Simulation summary

We ran DFT (r2SCAN) on Pd$_{5}$Zn$_{6}$ (Immm) and found that its resistivity times mean free path along worst axis is 16.6 ×10⁻¹⁶ Ω m². We ran DFT (r2SCAN) on Sc$_{3}$RhC$_{4}$ (C2/m) and found that its resistivity times mean free path along worst axis is 89.0 ×10⁻¹⁶ Ω m². We ran DFT (r2SCAN) on ScNb$_{3}$Fe$_{8}$ (R3m) and found that its resistivity times mean free path along worst axis is 18.7 ×10⁻¹⁶ Ω m² and its spin polarisation of current is -21 %. We ran DFT (r2SCAN) on Hf$_{3}$Fe$_{2}$In (P4/mmm) and found that its resistivity times mean free path along worst axis is 22.5 ×10⁻¹⁶ Ω m² and its spin polarisation of current is 50 %. When Lu$_{2}$Cu$_{2}$In (P4/mbm) is calculated with DFT (r2SCAN), the resistivity times mean free path along worst axis is 17.6 ×10⁻¹⁶ Ω m². When Y$_{2}$NS (R$\bar{3}$m) is calculated with DFT (r2SCAN), the resistivity times mean free path along worst axis is 20.6 ×10⁻¹⁶ Ω m². We ran DFT (r2SCAN) on Ca2MgPt4Ga3 (P-4m2) and found that its resistivity times mean free path along worst axis is 23.3 ×10⁻¹⁶ Ω m². When Sr$_{2}$Pd$_{3}$InGe$_{4}$ (P$\bar{4}$m2) is calculated with DFT (r2SCAN), the resistivity times mean free path along worst axis is 25.1 ×10⁻¹⁶ Ω m².